When Sr3As2O3Te3 [R3m] is calculated with at 0 K, r2SCAN+rVV10, the largest clamped Pockels coefficient r is 11.91 pm/V, the largest clamped n³r is 169.4 pm/V and the clamped n³r over the permittivity along the field in the best direction is 14.95 pm/V.